rhombohedral discandium carbide (space group R-3m), O at infinite dilution | r²SCAN | ΔH_sol(O on C site) -6.79 eV | solution energy of O on the C site at saturation 0.05 eV | volume change per O atom substituting for C -7.8 Å3